At the B2GP-PLYP-D3(BJ)//ωB97X-D3(BJ) level, dissociative electron ionisation of isolated TiCl$_{2}$(NH$_{3}$) (products: TiCl$_{2}$, NH$_{3}$⁺, 2 e⁻) (remark: not checked against measurements) shows a thermodynamic threshold energy at 0 K of 11.29 eV.